Calculated properties

| Formula | Symmetry | Theory | Density of electronic states g(E) within roughly 0.4 eV on either side of the Fermi level [states/eV per atom] |
|---|---|---|---|
| Ag9InSn2 | P2 | GGA-PBE | 0.285 |
| ordered HfW0.5Mo1.5N3 | P3m1, no. 156 | GGA-PBEsol | 0.389 |